Pd6YCa [#123], neutral point defect Y_Pd (next to 4 Ca and 8 Pd), 32-atom cell / r2SCAN-L / DOS near EF (about ±0.4 eV) 0.423 states/eV per atom
VRbP2S7 [#5], neutral interstitial vanadium, 33-atom cell, from the pure elements / r²SCAN (remark: doubtful: a label or description may not fit the structure that was computed) / defect formation enthalpy ΔHf -0.05 eV